Calculations on SrCa2As2 [P-3m1] with mBEEF yield an electron effective mass of 0.77 m₀.
With SCAN, we obtain for HfLiPbRh [#216] an electron effective mass of 2.12 m₀.
Calculations on ZnBe4S2Se3 [Imm2] with r2SCAN+D4 yield an electron effective mass of 0.44 m₀.
With WC, we obtain for RbCsSc2S4 [P-6m2] an electron effective mass of 0.58 m₀.